Simulation summary

Q: What does r2SCAN on HSE06 geometries give for Li on Ga's site next to interstitial F in wurtzite GaN in P63mc (charge -2, spin 1/2, about Cs symmetry, nucleus: Ga with 4 N at 1.95 to 1.97 Å, 2.66 Å from the atom with the most spin) (remark: the isotropic part lacks core polarization; in a test radical the isotropic part was over 25% off the all-electron value)?
A: The Fermi contact term for ⁶⁹Ga is -31.9 MHz and the axial hyperfine coupling constant b of ⁶⁹Ga (with A∥ = a + 2b) is 0.74 MHz.

Q: What does r2SCAN on HSE06 geometries give for K substituting for Ga in β-Ga2O3 (charge +1, spin 3/2, on the Ga site with 4 O at a mean 1.84 Å, about C1 symmetry, nucleus: Ga with 6 O at 1.93 to 2.09 Å, 1.98 Å from the atom with the most spin) (remark: a lower, rearranged state exists; the isotropic part lacks core polarization; in a test radical the isotropic part was over 25% off the all-electron value)?
A: The Fermi contact term for ⁶⁹Ga is -30.1 MHz and the axial hyperfine coupling constant b of ⁶⁹Ga (with A∥ = a + 2b) is 0.13 MHz.

Task: estimate the DD-PBE0 on HSE06 geometries result for a N–Si defect pair (N_As–Si_Ga) in zincblende GaAs (charge 0, spin 1/2, about Cs symmetry, nucleus: Ga with 4 As at 2.44 to 2.51 Å, 4.3 Å from the atom with the most spin, mean of 2 alike) (remark: this charge is never the stable one; probably depends on the cell's size; rough, as it's sensitive to the k-mesh; the isotropic part lacks core polarization).
Answer: Fermi contact term for ⁶⁹Ga 210 MHz and axial hyperfine coupling constant b of ⁶⁹Ga (with A∥ = a + 2b) 4.17 MHz